Computed values

compound	case	method	remark	potential energy change at 47.9 fs [eV]	potential energy change at 59.5 fs [eV]	potential energy change at 80 fs [eV]	potential energy change at 89.8 fs [eV]	potential energy change at 99.5 fs [eV]	potential energy change at 118.8 fs [eV]
clean W(110) surface	one impact of a neutral 15 eV Ar atom, incident at 90° to the surface plane, undeflected path 0.87 and 0.84 Å from W atoms at the top and 2.1 Å below it, respectively, target temperature 0 K, depth increasing inward from the highest host atom	r2SCAN molecular dynamics	one trajectory, not a mean	4.85	3.67	3.88	3.53	3.40	4.01